DFT results

silicon, interstitial Ti, charge +1, spin 3/2, about Td symmetry by HSE → net unpaired spin on all silicon atoms combined 1.37 electrons, net unpaired spin on all titanium atoms combined 1.63 electrons